Computed values

Compound; Functional; Remark; Result
amorphous Si–Zr–Al–O–N (21.5 at.% Si, 10 at.% Zr, 8.4 at.% Al, 29.5 at.% O and 30.7 at.% N); r²SCAN+rVV10; a learned potential made the glass; "density 3.618 g cm⁻³; modulus of elasticity in tension 152 GPa; avg. CN of cations 4.54; average bond length d_avg 1.887 Å; energy of formation from the elements -2.14 eV per atom"
amorphous Si–B–La–O (19.5 at.% Si, 12.6 at.% B, 4 at.% La and 63.9 at.% O); r²SCAN+rVV10; a learned potential made the glass; "density 2.618 g cm⁻³; modulus of elasticity in tension 46.2 GPa; avg. CN of cations 3.93; average bond length d_avg 1.715 Å; energy of formation from the elements -2.91 eV per atom"
amorphous Sn–In–Hf–O (22 at.% Sn, 9.1 at.% In, 3.8 at.% Hf and 65.2 at.% O); r²SCAN+rVV10; a learned potential made the glass; "density 6.925 g cm⁻³; modulus of elasticity in tension 119 GPa; avg. CN of cations 5.86; average bond length d_avg 2.095 Å; energy of formation from the elements -1.97 eV per atom"
amorphous Zr–Hf–Sc–O (17.7 at.% Zr, 12.6 at.% Hf, 3.7 at.% Sc and 66 at.% O); r²SCAN+rVV10; a learned potential made the glass; "density 6.785 g cm⁻³; modulus of elasticity in tension 138 GPa; avg. CN of cations 6.38; average bond length d_avg 2.114 Å; energy of formation from the elements -3.70 eV per atom"
amorphous Hf–La–O (20.8 at.% Hf, 15.1 at.% La and 64.2 at.% O); r²SCAN+rVV10; a learned potential made the glass; "density 8.027 g cm⁻³; modulus of elasticity in tension 109 GPa; avg. CN of cations 6.63; average bond length d_avg 2.285 Å; energy of formation from the elements -3.76 eV per atom"
amorphous FeBP (atomic ratio Fe:B:P = 69:15:16); r²SCAN; a learned potential made the glass; "density 6.907 g cm⁻³; average CN 11.5; average bond length d_avg 2.463 Å; energy of formation from the elements -0.0929 eV per atom"
amorphous Hf80Al11Zr9 oxynitride with 19% N; r²SCAN+rVV10; a learned potential made the glass; "density 8.761 g cm⁻³; modulus of elasticity in tension 159 GPa; avg. CN of cations 6.07; average bond length d_avg 2.096 Å; energy of formation from the elements -3.25 eV per atom"
amorphous Ni56Fe29Zr15; r²SCAN; a learned potential made the glass; "density 8.196 g cm⁻³; average CN 12.4; average bond length d_avg 2.620 Å; energy of formation from the elements -0.107 eV per atom"
amorphous Hf–Zr–Al–Si–O (14.7 at.% Hf, 10.6 at.% Zr, 4.8 at.% Al, 4.1 at.% Si and 65.9 at.% O); r²SCAN+rVV10; a learned potential made the glass; "density 6.640 g cm⁻³; modulus of elasticity in tension 135 GPa; avg. CN of cations 5.85; average bond length d_avg 2.042 Å; energy of formation from the elements -3.54 eV per atom"
amorphous Fe79B14P7; r²SCAN; a learned potential made the glass; "density 7.237 g cm⁻³; average CN 12.2; average bond length d_avg 2.500 Å; energy of formation from the elements -0.0184 eV per atom"
amorphous WNiB (atomic ratio W:Ni:B = 55:30:15); r²SCAN; a learned potential made the glass; "density 15.39 g cm⁻³; average CN 12.0; average bond length d_avg 2.633 Å; energy of formation from the elements 0.144 eV per atom"
amorphous Zn–In–O (37.5 at.% Zn, 10 at.% In and 52.5 at.% O); r²SCAN+rVV10; a learned potential made the glass; "density 5.929 g cm⁻³; modulus of elasticity in tension 93.8 GPa; avg. CN of cations 4.38; average bond length d_avg 2.025 Å; energy of formation from the elements -1.58 eV per atom"
amorphous AsSbTe (atomic ratio As:Sb:Te = 13:17:70); r²SCAN+rVV10; a learned potential made the glass; "density 5.739 g cm⁻³; modulus of elasticity in tension 19.9 GPa; average CN 2.49; average bond length d_avg 2.815 Å; energy of formation from the elements 0.0738 eV per atom"
amorphous Si–Al–Y–O (23.3 at.% Si, 6 at.% Al, 6 at.% Y and 64.7 at.% O); r²SCAN+rVV10; a learned potential made the glass; "density 2.862 g cm⁻³; modulus of elasticity in tension 77.7 GPa; avg. CN of cations 4.36; average bond length d_avg 1.810 Å; energy of formation from the elements -3.14 eV per atom"
amorphous SbTe (atomic ratio Sb:Te = 21:79); r²SCAN+rVV10; a learned potential made the glass; "density 5.873 g cm⁻³; modulus of elasticity in tension 21.8 GPa; average CN 2.52; average bond length d_avg 2.895 Å; energy of formation from the elements 0.0538 eV per atom"
a-Co0.76B0.12P0.12; r²SCAN; a learned potential made the glass; "density 8.098 g cm⁻³; average CN 12.0; average bond length d_avg 2.425 Å; energy of formation from the elements -0.0584 eV per atom"